[DD-PBE0 on HSE06 geometries] 3C-silicon carbide, substitutional Mn impurity at the Si site, 3C polytype, charge -2, spin 5/2, about Td symmetry, nucleus: C with 4 Si at 1.87 to 1.90 Å, 4.78 Å from the atom with the most spin, mean of 12 alike: isotropic ¹³C hyperfine coupling constant = 3.05 MHz, ¹³C anisotropic hyperfine parameter b (A∥ = a + 2b) = 0.28 MHz, site spin magnetisation (Voronoi-cell integration) = 0.009 electrons